{"compound": "Ir2BiSbSe2", "space_group": "P21", "method": "PBEsol", "formation energy [eV atom⁻¹]": -0.37}
{"compound": "intermetallic Y3Sc3RhPb2", "space_group": "P-62m, #189", "method": "PBEsol", "formation energy [eV atom⁻¹]": -0.58}
{"compound": "intermetallic ZrPd6Au2", "space_group": "C2/m, #12", "method": "BLYP", "remark": "doubtful: it includes the strain energy of another functional's geometry", "formation energy [eV atom⁻¹]": -0.35}
{"compound": "TaPt2S5Te", "space_group": "Cm, #8", "method": "PBEsol", "remark": "doubtful: it includes the strain energy of another functional's geometry", "formation energy [eV atom⁻¹]": -0.50}
{"compound": "Cu4MoSO10", "space_group": "Cm, #8", "method": "SOGGA", "remark": "doubtful: it includes the strain energy of another functional's geometry", "formation energy [eV atom⁻¹]": -1.08}
{"compound": "indium gallium platinum oxide (In6Ga2PtO8)", "space_group": "Fm-3m, #225", "method": "HSE06", "formation energy [eV atom⁻¹]": -1.53}
{"compound": "In6PSb5", "space_group": "C2, #5", "method": "MS-PBEl", "remark": "doubtful: it includes the strain energy of another functional's geometry", "formation energy [eV atom⁻¹]": -0.12}
{"compound": "Ba2AuO2I", "space_group": "R-3m, #166", "method": "HSE06", "formation energy [eV atom⁻¹]": -2.00}
{"compound": "SbS2", "space_group": "C2/m", "method": "TM", "remark": "doubtful: it includes the strain energy of another functional's geometry", "formation energy [eV atom⁻¹]": -0.31}
{"compound": "Ca4H7F", "space_group": "P-43m, #215", "method": "HSE06", "formation energy [eV atom⁻¹]": -1.02}
{"compound": "Fe9Se4S4", "space_group": "I4/mmm, #139", "method": "SOGGA", "remark": "doubtful: it includes the strain energy of another functional's geometry", "formation energy [eV atom⁻¹]": -0.34}
{"compound": "Sc2Co3Ga", "space_group": "P63/mmc", "method": "HSE06", "remark": "doubtful: it includes the strain energy of another functional's geometry", "formation energy [eV atom⁻¹]": -0.50}